Computed values

With PBE, we obtain for a film, in (0001) orientation, of silicon nitride (Si₃N₄) (roughly 7 Å in thickness, outermost N sites occupied by As) a mean distance to the nearest neighbour of 1.800 Å, a height between the outermost atoms of 8.341 Å and a distance from a replaced site to the nearest atom of the rest of the film of 2.852 Å.

With PBE, we obtain for the (001) face of TiNbO₄ (P2₁/c, #14) (7.6 Å thin film) a mean distance to the nearest neighbour of 1.907 Å, a distance between the film's outermost nuclei of 6.519 Å and a shortest distance between two atoms of 1.836 Å.

With LDA, we obtain for the (0001) face of α-titanium (P6₃/mmc, #194) (15.8 Å thin film) a mean distance to the nearest neighbour of 2.732 Å, a distance between the film's outermost nuclei of 13.39 Å and a shortest distance between two atoms of 2.683 Å.

With PBEsol, we obtain for the (100) face of ordered AlP₀.₆As₀.₄ (Imm2, #44) (5.9 Å thin film) a mean distance to the nearest neighbour of 2.369 Å, a distance between the film's outermost nuclei of 4.456 Å and a shortest distance between two atoms of 2.328 Å.

Calculations on the (001) face of B1 zirconium carbide (11.8 Å thin film) with PBE yield a mean distance to the nearest neighbour of 2.307 Å, a distance between the film's outermost nuclei of 9.409 Å and a shortest distance between two atoms of 2.249 Å.

With PBEsol, we obtain for the (001) face of cadmium oxide (CdO) (Fm3̄m, #225) (7.0 Å thin film) a mean distance to the nearest neighbour of 2.345 Å, a distance between the film's outermost nuclei of 4.713 Å and a shortest distance between two atoms of 2.337 Å.

Calculations on the (100) surface of BaSrTiO4 (I4mm) (9.8 Å film) with PBEsol yield a mean distance to the nearest neighbour of 2.125 Å, a distance between the film's outermost nuclei of 7.939 Å and a shortest distance between two atoms of 1.854 Å.

Calculations on the (110) face of niobium phosphide (NbP) (I4₁md, #109) (7.0 Å thin film) with PBEsol yield a mean distance to the nearest neighbour of 2.448 Å, a distance between the film's outermost nuclei of 5.968 Å and a shortest distance between two atoms of 2.376 Å.

Calculations on the (100) face of TaNiAl₂ (I4̄m2, #119) (9.4 Å thin film) with LDA yield a mean distance to the nearest neighbour of 2.533 Å, a distance between the film's outermost nuclei of 7.750 Å and a shortest distance between two atoms of 2.415 Å.

Calculations on the (010) face of silver selenide (Ag₂Se) (Cmcm, #63) (15.5 Å thin film) with PBEsol yield a mean distance to the nearest neighbour of 2.517 Å, a distance between the film's outermost nuclei of 15.14 Å and a shortest distance between two atoms of 2.481 Å.

Calculations on the (010) surface of beta-Ga2Se3 (Cc) (18.0 Å film) with PBE yield a mean distance to the nearest neighbour of 2.409 Å, a distance between the film's outermost nuclei of 16.33 Å and a shortest distance between two atoms of 2.343 Å.

With PBEsol, we obtain for the (110) face of HfCoSi (F4̄3m, #216) (8.1 Å thin film) a mean distance to the nearest neighbour of 2.351 Å, a distance between the film's outermost nuclei of 6.112 Å and a shortest distance between two atoms of 2.315 Å.